Computed values

formula; space group; functional; K0 [GPa]
monoclinic CrTi2Se4; C2/m; r2SCAN; 66